DFT results

According to r2SCAN meta-GGA, a neutral N vacancy (site 2 of 2) in Zr3Mo3N4 [R32] (40-atom cell) has a DOS within ~0.4 eV of EF of 0.476 states/eV per atom.

At the r²SCAN+D3(BJ) level, a hexagonal BaO₃Pd(10-10) slab [P6₃mc] (9.8 Å thick layer) shows a surface formation energy of 0.71 J m⁻².

According to r2SCAN meta-GGA, monoclinic CuRbTe₃ [C2/c] has a shortest interatomic contact of 2.621 Å.

According to DFT (PBEsol), monoclinic KLi₂Sb₂Sc [C2/m] (remark: doubtful: the gap is so narrow that the bands may be inverted) has an electron band mass of 0.76 m_e.

At the r²SCAN+D3(BJ)-ATM level, P_S in tetragonal AsFrNa₂S₄ [I-42m] (site fraction 1/16) (remark: doubtful: it includes the strain energy of another functional's geometry) shows a substitution energy E_sub of 2.48 eV.

According to r²SCAN+D3(BJ), S substituting for Br in RhTe6Br3 [R-3c] (1 in 12) has an a of 14.74 Å, a length of lattice vector c of 9.795 Å, a mean dopant–neighbour distance over the 2 closest atoms of 2.496 Å and an atomic volume change ΔΩ/Ω0 of -0.788 %.

According to PET-OMAD-S (machine-learned potential), orthorhombic InPd₃Sn₂ [Cmcm] (remark: without LO-TO splitting) has a highest Γ-point phonon frequency of 224 cm⁻¹.

At the r2SCAN meta-GGA level, tetragonal NbRu₅Ta₂Ti₂ [P4/mmm] shows a volume per atom of 15.3 Å^3/atom.